Simulation summary

## amorphous Ru65P35, melt-quenched
LDA on PBEsol geometries results
remark: a learned potential made the glass
electronic density of states at the Fermi energy: 0.71 states/(eV atom)

## CoSi (cobalt monosilicide) [No. 198], free-standing 1.1 nm thick (100) film, 20 atomic layers, both surfaces Co/Si-terminated and cleaved 0.87 Å above the next Co/Si layer
PBEsol on rescaled r2SCAN geometries results
remark: functionals differ widely on its moments
N(E_F): 0.649 states/(eV atom)

## Rh (metallic rhodium) [No. 225], free-standing 0.66 nm thick (111) film, thickness: 3 atomic layers, adsorbate: N (ordered, top side only), coverage: 8 atoms/nm²
PBEsol on rescaled r2SCAN geometries results
remark: functionals differ widely on its moments
DOS(E_F) normalised by the number of atoms in the conductor: 1.59 states/(eV atom)

## WSi2 (tungsten silicide) [No. 139], free-standing 1.03 nm diameter [001] nanowire, 48 atoms/cell, cell formula W16Si32
PBEsol + non-self-consistent spin-orbit coupling on rescaled r2SCAN geometries results
N(E_F): 0.538 states/(eV atom)

## Ir (iridium) [No. 225], free-standing 1.11 nm thick (111) film, thickness: 5 atomic layers, adsorbate: H (ordered, top side only), coverage: 7.8 atoms/nm²
PBEsol + non-self-consistent spin-orbit coupling on rescaled r2SCAN geometries results
DOS(E_F) normalised by the number of atoms in the conductor: 1.06 states/(eV atom)

## RuAl [Pm-3m], randomly placed interstitial H atoms, 6.1 per 100 lattice sites
DFT-PBEsol results
N(E_F): 0.71 states/(eV atom)

## CoSi2 [Fm-3m], free-standing 2.45 nm thick (111) film, 24 atomic layers, both faces Si-terminated and cut 0.77 Å above the next Co layer
DFT-r2SCAN results
N(E_F): 0.442 states/(eV atom)

## Al3Ta (tantalum trialuminide) [No. 139], randomly placed Ta vacancies, D0_22 phase, defects on 25% of Ta sites, or 6.2 per 100 total sites
DFT-PBEsol results
N(E_F): 0.27 states/(eV atom)

## IrAl [No. 221], free-standing 2.33 nm thick (110) film, 11 monolayers
RPBE on rescaled r2SCAN geometries results
N(E_F): 0.251 states/(eV atom)

## Pt (platinum) [No. 225], free-standing 0.98 nm diameter [110] nanowire, 14-atom repeat unit
PBEsol + non-self-consistent spin-orbit coupling results
N(E_F): 1.94 states/(eV atom)

## W (wolfram) [No. 229], free-standing 0.67 nm thick (110) film, thickness: 3 atomic layers, adsorbate: O (ordered, top side only), coverage: 7 atoms/nm²
DFT-r2SCAN results
DOS(E_F) normalised by the number of atoms in the conductor: 0.694 states/(eV atom)

## Nb [Im-3m], free-standing 0.45 nm diameter [110] nanowire, 4 atoms per repeat
RPBE on rescaled r2SCAN geometries results
remark: run without spin, though it may be magnetic
N(E_F): 1.93 states/(eV atom)

## TaP (tantalum monophosphide) [No. 109], free-standing 2.28 nm thick (001) film, Ta-terminated upper face, dissimilar lower face, 16 atomic layers
DFT-r2SCAN results
remark: magnetic here, unlike the bulk, perhaps spuriously; functionals differ widely on its moments
N(E_F): 0.259 states/(eV atom)

## HfN (hafnium mononitride) [No. 225], randomly placed C atoms on N sites, defect-to-lattice-site ratio 5.8:100, corresponding to 12% of the nitrogen positions
DFT-PBEsol results
N(E_F): 0.31 states/(eV atom)

## WC (tungsten monocarbide) [No. 187], free-standing 1.19 nm diameter [10-10] nanowire, 54 atoms/cell, cell formula W27C27
PBEsol on rescaled r2SCAN geometries results
N(E_F): 0.488 states/(eV atom)

## NiSi2 (nickel disilicide) [No. 225], randomly placed interstitial O atoms, N_defects/N_sites = 12.1/100
r2SCAN on PBEsol geometries results
remark: many defects may have changed form on relaxing; not fully relaxed
N(E_F): 0.23 states/(eV atom)

## Cu [Fm-3m], free-standing 1.86 nm thick (111) film, 9 atomic layers, with 9 F atoms/nm² adsorbed in an ordered layer on the top face
PBEsol on rescaled r2SCAN geometries results
DOS(E_F) normalised by the number of atoms in the conductor: 0.308 states/(eV atom)

## Al [Fm-3m], free-standing 0.45 nm diameter [100] nanowire, 4 atoms per repeat
DFT-r2SCAN results
remark: magnetic here, unlike the bulk, perhaps spuriously; another spin state competes
smearing-broadened DOS(E_F) for an in-gap Fermi level: 0.0592 states/(eV atom)

## ZrN (zirconium mononitride) [No. 225], free-standing 1.37 nm thick (100) film, 6 monolayers
DFT-r2SCAN results
N(E_F): 0.266 states/(eV atom)

## RhAl [Pm-3m], free-standing 1.05 nm thick (110) film, 5 atomic layers
DFT-r2SCAN results
N(E_F): 0.324 states/(eV atom)

## Ru (ruthenium metal) [No. 194], randomly placed P atoms on Ru sites, N_defects/N_sites = 12.0/100
DFT-PBEsol results
N(E_F): 0.82 states/(eV atom)

## TiSi2 (titanium disilicide) [No. 70], free-standing 0.87 nm thick (111) film, a < b < c, 14 atomic layers thick, both surfaces Si-terminated, cut 0.28 Å above the next Si plane
RPBE on rescaled r2SCAN geometries results
remark: partly reconstructed from the ideal cut
N(E_F): 0.560 states/(eV atom)

## PtAl [No. 198], free-standing 1.58 nm diameter [100] nanowire, 66 atoms/cell, cell formula Al33Pt33
PBEsol on rescaled r2SCAN geometries results
N(E_F): 0.286 states/(eV atom)

## RhSi (rhodium monosilicide) [No. 62], antisite disorder, chemical long-range order 0.76 on a scale from 0 for random to 1 for ordered
r2SCAN on PBEsol geometries results
remark: the lattice partly rebuilt itself on relaxing; a cell changed shape, which a film might not allow
N(E_F): 0.35 states/(eV atom)
total energy per atom referenced to the perfect lattice: 0.227 eV per atom